DFT results

When the gas-phase reaction HfF3(OH) → HfF2(OH) + F is calculated with a collision-limit estimate on PBE0-D3(BJ) (remark: not checked against measurements), the log₁₀ of the upper-bound high-pressure-limit rate coefficient in s⁻¹ at 200 °C is -54.2, the log₁₀ of the upper-bound high-pressure-limit rate coefficient in s⁻¹ at 300 °C is -41.8 and the log₁₀ of the upper-bound high-pressure-limit rate coefficient in s⁻¹ at 400 °C is -33.1.
We ran a collision-limit estimate on CCSD(T)//PBE0-D3(BJ) on the gas-phase reaction [BH2(vinyl)]2 → 2 BH2(vinyl) (remark: not checked against measurements) and found that its log₁₀ of the upper-bound high-pressure-limit rate coefficient in s⁻¹ at 200 °C is 6.4, its log₁₀ of the upper-bound high-pressure-limit rate coefficient in s⁻¹ at 300 °C is 8.6 and its log₁₀ of the upper-bound high-pressure-limit rate coefficient in s⁻¹ at 400 °C is 10.3.
We ran a collision-limit estimate on ωB97M-V//PBE0-D3(BJ) on the gas-phase reaction SiH3(Me-amd) → SiH2(Me-amd) + H (Me-amd: N,N'-dimethylacetamidinato) (remark: not checked against measurements) and found that its log₁₀ of the upper-bound high-pressure-limit rate coefficient in s⁻¹ at 200 °C is -25.4, its log₁₀ of the upper-bound high-pressure-limit rate coefficient in s⁻¹ at 300 °C is -17.9 and its log₁₀ of the upper-bound high-pressure-limit rate coefficient in s⁻¹ at 400 °C is -12.7.
We ran a collision-limit estimate on ωB97M(2)//PBE0-D3(BJ) on the gas-phase reaction AlH2(OMe) → AlH(OMe) + H (remark: not checked against measurements) and found that its log₁₀ of the upper-bound high-pressure-limit rate coefficient in s⁻¹ at 200 °C is -22.5, its log₁₀ of the upper-bound high-pressure-limit rate coefficient in s⁻¹ at 300 °C is -15.7 and its log₁₀ of the upper-bound high-pressure-limit rate coefficient in s⁻¹ at 400 °C is -10.9.
We ran a collision-limit estimate on ωB97M-V//PBE0-D3(BJ) on the gas-phase reaction Zr(NiPr2)4 → Zr(NiPr2)3 + NiPr2 (remark: not checked against measurements; the functionals disagree widely) and found that its log₁₀ of the upper-bound high-pressure-limit rate coefficient in s⁻¹ at 200 °C is -15.8, its log₁₀ of the upper-bound high-pressure-limit rate coefficient in s⁻¹ at 300 °C is -9.3 and its log₁₀ of the upper-bound high-pressure-limit rate coefficient in s⁻¹ at 400 °C is -4.7.
When the gas-phase reaction GeCl3(Me-amd) → GeCl3 + Me-amd (Me-amd: N,N'-dimethylacetamidinato) is calculated with a collision-limit estimate on PBE0-D3(BJ) (remark: not checked against measurements), the log₁₀ of the upper-bound high-pressure-limit rate coefficient in s⁻¹ at 200 °C is -14.2, the log₁₀ of the upper-bound high-pressure-limit rate coefficient in s⁻¹ at 300 °C is -8.2 and the log₁₀ of the upper-bound high-pressure-limit rate coefficient in s⁻¹ at 400 °C is -4.0.
We ran a collision-limit estimate on ωB97M-V//PBE0-D3(BJ) on the gas-phase reaction Rh(hfac)(cod) → Rh(hfac) + cod (cod: 1,5-cyclooctadiene, hfac: hexafluoroacetylacetonato) (remark: not checked against measurements; the functionals disagree widely; a ground state's spin is unsure) and found that its log₁₀ of the upper-bound high-pressure-limit rate coefficient in s⁻¹ at 200 °C is -17.0, its log₁₀ of the upper-bound high-pressure-limit rate coefficient in s⁻¹ at 300 °C is -10.2 and its log₁₀ of the upper-bound high-pressure-limit rate coefficient in s⁻¹ at 400 °C is -5.5.
We ran a collision-limit estimate on ωB97M-V//PBE0-D3(BJ) on the gas-phase reaction P(NH2)3 → P(NH2)2 + NH2 (remark: not checked against measurements) and found that its log₁₀ of the upper-bound high-pressure-limit rate coefficient in s⁻¹ at 200 °C is -19.6, its log₁₀ of the upper-bound high-pressure-limit rate coefficient in s⁻¹ at 300 °C is -12.9 and its log₁₀ of the upper-bound high-pressure-limit rate coefficient in s⁻¹ at 400 °C is -8.2.
When the gas-phase reaction AlH2(hmds) → AlH2 + hmds (hmds: bis(trimethylsilyl)amido) is calculated with a collision-limit estimate on CCSD(T)//PBE0-D3(BJ) (remark: not checked against measurements), the log₁₀ of the upper-bound high-pressure-limit rate coefficient in s⁻¹ at 200 °C is -32.4, the log₁₀ of the upper-bound high-pressure-limit rate coefficient in s⁻¹ at 300 °C is -23.3 and the log₁₀ of the upper-bound high-pressure-limit rate coefficient in s⁻¹ at 400 °C is -17.0.
When the gas-phase reaction TaOCl3 → TaOCl2 + Cl is calculated with a collision-limit estimate on r2SCAN-D4//PBE0-D3(BJ) (remark: not checked against measurements), the log₁₀ of the upper-bound high-pressure-limit rate coefficient in s⁻¹ at 200 °C is -35.2, the log₁₀ of the upper-bound high-pressure-limit rate coefficient in s⁻¹ at 300 °C is -26.1 and the log₁₀ of the upper-bound high-pressure-limit rate coefficient in s⁻¹ at 400 °C is -19.7.
We ran a collision-limit estimate on CCSD(T)//PBE0-D3(BJ) on the gas-phase reaction PBr2 → PBr + Br (remark: not checked against measurements) and found that its log₁₀ of the upper-bound high-pressure-limit rate coefficient in s⁻¹ at 200 °C is -12.1, its log₁₀ of the upper-bound high-pressure-limit rate coefficient in s⁻¹ at 300 °C is -7.3 and its log₁₀ of the upper-bound high-pressure-limit rate coefficient in s⁻¹ at 400 °C is -3.9.
We ran a collision-limit estimate on r2SCAN-D4//PBE0-D3(BJ) on the gas-phase reaction AlH3(SMe2) → AlH3 + Me2S (remark: not checked against measurements) and found that its log₁₀ of the upper-bound high-pressure-limit rate coefficient in s⁻¹ at 200 °C is 6.1, its log₁₀ of the upper-bound high-pressure-limit rate coefficient in s⁻¹ at 300 °C is 7.9 and its log₁₀ of the upper-bound high-pressure-limit rate coefficient in s⁻¹ at 400 °C is 9.2.